Simulation summary

Compound	Space group	Functional	Result
Sr5Ca4Mg2	Pbam, #55	r²SCAN	⟨V_Bader⟩(Sr) 32.4 Å3; ⟨V_Bader⟩(Ca) 51.5 Å3; ⟨V_Bader⟩(Mg) 65.1 Å3
BaZn2SnGe	I4mm, #107	r²SCAN	⟨V_Bader⟩(Ba) 26.8 Å3; ⟨V_Bader⟩(Zn) 18.4 Å3; ⟨V_Bader⟩(Sn) 29.5 Å3; ⟨V_Bader⟩(Ge) 25.8 Å3
MgNiRh2N	P4/mmm, #123	r²SCAN	unscreened Drude plasma frequency ħω_p 3.81 eV; minimum unscreened plasma energy over polarizations 3.71 eV; first (lowest) plasmon energy 13.28 eV; −ε1/ε2 at 633 nm 0.54; fraction of incident sunlight absorbed by an opaque specimen 39 %; visible light transmittance of a 10 nm film 35 %
Ca2CuNSe	P4/mmm, #123	r²SCAN	abs(CQ) for Cu 58.7 MHz; highest NQR transition frequency for Cu 29.4 MHz; electric field gradient (EFG) Vzz at nitrogen nuclei 4.12 ×10²¹ V/m²; EFG asymmetry parameter η at the N site 0.00; abs(CQ) for N 2.04 MHz; highest NQR transition frequency for N 1.53 MHz